Calculated properties

Compound, Space group, Case, Theory, Mean nearest-neighbour (NN) spacing [Å], z_max − z_min of the slab's atomic positions [Å], Minimum interatomic distance [Å]
(010) Ta2W2Mo surface, Fmm2, 4.6 Å film, DFT (PBEsol), 2.622, 2.304, 2.534